{"compound": "TiCu4Zn", "space_group": "F-43m", "method": "r²SCAN", "ΔEf [eV/atom]": -0.1}
{"compound": "LaCu2Al9", "space_group": "I41/amd", "method": "r²SCAN", "ΔEf [eV/atom]": -0.2}